DFT results

r2SCAN+rVV10 gives the reaction Hf* + 4 F* + 4 Hhfac(g) → Hf vacancy + Hf(hfac)4(g) + 4 HF(g) at a top Hf atom (originally bonded to 5 F and 1 O) on a-HfO₂ with an areal fluorine density of 6.7×10¹⁴ cm⁻² (1.19 nm² surface cell) (remark: this method missed its lab check on which materials etch; one patch of a glass that a learned potential made; the surface is metastable, as it has a lower form) an overall reaction energy per atom removed of 3.59 eV. r2SCAN+rVV10//rev-vdW-DF2 predicts that the reaction CCHCHCCHC* → CCHCHC* + CHC* on Ni(111) (remark: the same calculation in rev-vdW-DF2 missed its lab check; the barrier may be too low, as DFT didn't follow the whole path) has an energy barrier for the surface reaction from the adsorbed initial state of 1.06 eV.